Calculated properties

| compound | method | remark | result |
|---|---|---|---|
| gas-phase reaction Sn(OMe)4 → Sn(OMe)3 + OMe | a collision-limit estimate on ωB97M(2)//PBE0-D3(BJ) | not checked against measurements | log10(k∞,max/s⁻¹) at 200 °C -15.0; log10(k∞,max/s⁻¹) at 300 °C -9.0; log10(k∞,max/s⁻¹) at 400 °C -4.8 |
| the reaction CH3NCH2* → CH3NCH* + H* on Ni/Si-terminated NiSi(010) (axes b < a < c) | optB88-vdW//rev-vdW-DF2 | the same calculation in rev-vdW-DF2 missed its lab check | reaction barrier measured from the adsorbed reactant 0.97 eV; saddle-point energy with respect to the gaseous reactant -1.45 eV |